Calculated properties

compound & symmetry & method & result \\
\hline
Sn2CdBeP4 & I-4 & GW (G0W0@r2SCAN) & calculated band gap 1.65 eV \\
Pt4Rh5Ni & P4/mmm & r2SCAN & net magnetization 0.09 μB/atom \\
C20H15I2NO & P-1 & r2SCAN+rVV10 & enthalpy of formation 0.00 eV per atom \\
P4O6Se & P2_1/c & r2SCAN+rVV10 & calculated minimum direct energy gap 3.38 eV \\
Zn6Rh5Mg & Immm & r2SCAN & enthalpy of formation -0.47 eV per atom \\
PaPb2Rb3Se6 & C2/m & r2SCAN+rVV10 & calculated band gap 1.60 eV \\
NiNaRb2Cl6 & P-3m1 & HSE06 & calculated bandgap E_g for a single spin orientation 3.91 eV \\
AgMgSc4 & P4/mmm & r2SCAN & μ_0M_s 0.23 T; spin polarization of the density of states at the Fermi level -14 % \\
Ga4Rh5Ba2 & Fmmm & r2SCAN & L* 76; colour parameter a* 2; colour coordinate b* 6; chroma (C*_ab) 7 \\
UPa2K3N6 & C2/m & r2SCAN & electron band mass 9.10 m_e \\
Cd2PdRhLi4 & P-4m2 & r2SCAN & mean net atomic charge of Li from Bader analysis 0.85 e; mean net atomic charge of Rh from Bader analysis -1.39 e; mean net atomic charge of Pd from Bader analysis -1.23 e; mean net atomic charge of Cd from Bader analysis -0.40 e \\
C16H17ClN2O3 & P-1 & r2SCAN+rVV10 & EFG V_zz (Cl) 34.5 ×10²¹ V/m²; EFG asymmetry parameter η at the Cl site 0.11; magnitude of e²qQ/h at the Cl site 68.1 MHz; Cl NQR frequency ν_NQR (highest line) 34.1 MHz \\
C6H21BN3P & Cc & r2SCAN+rVV10 & enthalpy of formation -0.17 eV per atom \\
Co3Ni4Ir & C2/m & r2SCAN & ρλ along the worst axis 12.2 ×10⁻¹⁶ Ω m²; degree of transport spin polarisation 26 % \\
Pd2Mg2Sr & I4/mmm & r2SCAN & hyperbolic bandwidth 0.00 eV; mean imaginary part of the interband dielectric function from 800 to 2500 nm 33 \\
Sr8P5Cl & I-4 & HSE06 & calculated band gap 2.18 eV \\